compound, case, functional, "minimum of the magnetic-ion character at the VBM and at the CBM (DMFT, 0 if gapless or if the gap is set by a wide band) [%]"
half-Heusler TiPdSb, "double counting: fixed, kelvin: 600", PBEsol+DMFT at 600 K with a fixed double counting, 0.00